First-principles data

r2SCAN predicts that Ca2La2MgTi3O12 [P21/c] has an EFG Vzz (Ca) of -1.99 ×10²¹ V/m², an EFG asymmetry (Ca) of 0.11, a magnitude of e²qQ/h at the Ca site of 1.97 MHz, a highest ν_NQR(Ca) of 0.421 MHz, an EFG Vzz (La) of 11.1 ×10²¹ V/m² and an EFG asymmetry (La) of 0.93.
r2SCAN+rVV10 predicts that orthorhombic KCuPaSe3 [No. 63] has an EFG Vzz (K) of 0.32 ×10²¹ V/m², an EFG asymmetry (K) of 0.80, a magnitude of e²qQ/h at the K site of 0.467 MHz, a highest ν_NQR(K) of 0.257 MHz, an EFG Vzz (Cu) of 0.29 ×10²¹ V/m² and an EFG asymmetry (Cu) of 0.96.
r2SCAN gives monoclinic Sr3Al2N4 [No. 15] an EFG Vzz (Al) of 1.20 ×10²¹ V/m², an EFG asymmetry (Al) of 0.65, a magnitude of e²qQ/h at the Al site of 4.27 MHz and a highest ν_NQR(Al) of 1.20 MHz.
r2SCAN gives monoclinic La8InGa2 [No. 12] an EFG Vzz (In) of 6.72 ×10²¹ V/m², an EFG asymmetry (In) of 0.06, a magnitude of e²qQ/h at the In site of 125 MHz, a highest ν_NQR(In) of 20.9 MHz, an EFG Vzz (Ga) of 7.36 ×10²¹ V/m² and an EFG asymmetry (Ga) of 0.11.
r2SCAN predicts that Ti2TaGe2 [P4/mbm] has an EFG Vzz (Ti) of -2.00 ×10²¹ V/m², an EFG asymmetry (Ti) of 0.20, a magnitude of e²qQ/h at the Ti site of 11.9 MHz, a highest ν_NQR(Ti) of 2.55 MHz, an EFG Vzz (Ta) of -2.70 ×10²¹ V/m² and an EFG asymmetry (Ta) of 0.00.
r2SCAN predicts that SrAg6Ge2 [P4/mmm] has an EFG Vzz (Sr) of 0.81 ×10²¹ V/m², an EFG asymmetry (Sr) of 0.00, a magnitude of e²qQ/h at the Sr site of 5.98 MHz, a highest ν_NQR(Sr) of 0.997 MHz, an EFG Vzz (Ge) of 7.25 ×10²¹ V/m² and an EFG asymmetry (Ge) of 0.00.
r2SCAN+rVV10 gives tetragonal K2PtI2Br4 [No. 139] an EFG Vzz (K) of 0.30 ×10²¹ V/m², an EFG asymmetry (K) of 0.00, a magnitude of e²qQ/h at the K site of 0.433 MHz, a highest ν_NQR(K) of 0.217 MHz, an EFG Vzz (I) of 79.3 ×10²¹ V/m² and an EFG asymmetry (I) of 0.00.
r2SCAN predicts that tetragonal La2Rh3PdSi4 [No. 115] has an EFG Vzz (La) of 5.52 ×10²¹ V/m², an EFG asymmetry (La) of 0.24, a magnitude of e²qQ/h at the La site of 27.5 MHz, a highest ν_NQR(La) of 5.86 MHz, an EFG Vzz (Pd) of 4.34 ×10²¹ V/m² and an EFG asymmetry (Pd) of 0.00.
r2SCAN predicts that trigonal CsKPdF6 [No. 156] has an EFG Vzz (Cs) of 3.78 ×10²¹ V/m², an EFG asymmetry (Cs) of 0.00, a magnitude of e²qQ/h at the Cs site of 0.313 MHz, a highest ν_NQR(Cs) of 0.067 MHz, an EFG Vzz (K) of 0.38 ×10²¹ V/m² and an EFG asymmetry (K) of 0.00.
r2SCAN gives tetragonal La3Ta2N5S2 [No. 139] an EFG Vzz (Ta) of 36.7 ×10²¹ V/m², an EFG asymmetry (Ta) of 0.00, a magnitude of e²qQ/h at the Ta site of 2816 MHz, a highest ν_NQR(Ta) of 603 MHz, an EFG Vzz (S) of 2.10 ×10²¹ V/m² and an EFG asymmetry (S) of 0.00.
r2SCAN predicts that hexagonal Mg4Ir2SnSi [No. 187] has an EFG Vzz (Sn) of 34.2 ×10²¹ V/m², an EFG asymmetry (Sn) of 0.00, an EFG Vzz (Si) of 5.72 ×10²¹ V/m² and an EFG asymmetry (Si) of 0.00.
r2SCAN predicts that orthorhombic Ca2VN3 [No. 36] has an EFG Vzz (Ca) of -1.09 ×10²¹ V/m², an EFG asymmetry (Ca) of 0.41, a magnitude of e²qQ/h at the Ca site of 1.07 MHz, a highest ν_NQR(Ca) of 0.226 MHz, an EFG Vzz (V) of 4.50 ×10²¹ V/m² and an EFG asymmetry (V) of 0.93.